Within HSE06, Rh₃Ir [Pm3̄m, cubic] (uniaxial strain ∥ [001]: +1.5%) is found to have a volume of 14 Å³/atom.
Within LDA, Cd₂Zn₃S₂Se₃ [Imm2, orthorhombic] ((001) in-plane biaxial strain of +0.5%) is found to have a volume of 23 Å³/atom.
Within PET-MAD-S 1.6 (machine-learned potential), Y₂In₂S [R3̄m, rhombohedral] ((0001) in-plane biaxial strain of +2%) is found to have a volume of 27 Å³/atom.
Within HSE06, SnHfF₆ [Fm3̄m, cubic] is found to have a volume of 21 Å³/atom.